DFT results

* Ca2Mn3O8 in #12: r²SCAN+U, from the elastic constants longitudinal elastic wave velocity of the polycrystalline aggregate 7.47 km s⁻¹, polycrystalline shear wave velocity vs 3.96 km s⁻¹, ΘD (elastic) 579 K
* VO in Pmmn: r²SCAN+U, from the elastic constants longitudinal elastic wave velocity of the polycrystalline aggregate 7.59 km s⁻¹, polycrystalline shear wave velocity vs 4.35 km s⁻¹, ΘD (elastic) 648 K [experiment: VO (Fm-3m): Debye temperature = 614 K]
* MgZn2Te3 in #44: r²SCAN+rVV10, from the elastic constants longitudinal elastic wave velocity of the polycrystalline aggregate 3.83 km s⁻¹, polycrystalline shear wave velocity vs 1.99 km s⁻¹, ΘD (elastic) 211 K
* double perovskite LiLa2MoO6: r²SCAN+U, from the elastic constants longitudinal elastic wave velocity of the polycrystalline aggregate 5.22 km s⁻¹, polycrystalline shear wave velocity vs 2.87 km s⁻¹, ΘD (elastic) 405 K
* Ag2CdSiTe3Se in #1: r²SCAN+rVV10, from the elastic constants longitudinal elastic wave velocity of the polycrystalline aggregate 3.25 km s⁻¹, polycrystalline shear wave velocity vs 1.52 km s⁻¹, ΘD (elastic) 164 K
* Si2Se in #63: r²SCAN, from the elastic constants longitudinal elastic wave velocity of the polycrystalline aggregate 4.22 km s⁻¹, polycrystalline shear wave velocity vs 2.56 km s⁻¹, ΘD (elastic) 256 K
* CuPdSbS3 in #19: r²SCAN, from the elastic constants longitudinal elastic wave velocity of the polycrystalline aggregate 4.02 km s⁻¹, polycrystalline shear wave velocity vs 2.11 km s⁻¹, ΘD (elastic) 256 K
* ScTeS in #63: r²SCAN+rVV10, from the elastic constants longitudinal elastic wave velocity of the polycrystalline aggregate 4.36 km s⁻¹, polycrystalline shear wave velocity vs 2.35 km s⁻¹, ΘD (elastic) 260 K